Computed values

Formula  System  Theory  Remark  BE(In 3d5/2) relative to E_vac of the surface prior to adsorption (single-line experimental calibration) [eV]
clean InP(110)  surface In atom (bonded to 2 P, and to F and N of the adsorbate; 0.5 Å below the adsorbate-free surface's top heavy atom) beside reacted NF3 (split into N (on In and P), 2 × F (on P) and F (on In)), θ = 0.68 nm⁻²  PBEsol ΔSCF on r2SCAN+rVV10 geometries  its lab check passed, but had no case like this; its calibration, in a metal, may not carry over; other products may be lower  449.22